crystal	case	functional	remark	log10 of the reactive sticking coefficient at 300 °C, neglecting site blocking by the layer
decomposition of surface-bound CH3OH to surface-bound CH3O and H on Mo(110) with 7.1 coadsorbed CO per nm²	surface cell area 1.12 nm²	harmonic transition-state theory on r2SCAN+rVV10//rev-vdW-DF2	the same calculation in rev-vdW-DF2 missed its lab check on clean surfaces' barriers; the barrier may be too high, as the path starts above the reactants' lowest state; any barrier to entering the layer is left out	0.0
elementary step NH3* ⟶ NH2* + H* on a Ru(0001) surface precovered with hexafluoroacetylacetonate at 1.3 nm⁻²	1.59 nm² cell, hfac: hexafluoroacetylacetonate	harmonic transition-state theory on optB88-vdW//rev-vdW-DF2	the same calculation in rev-vdW-DF2 missed its lab check on clean surfaces' barriers; any barrier to entering the layer is left out	-1.1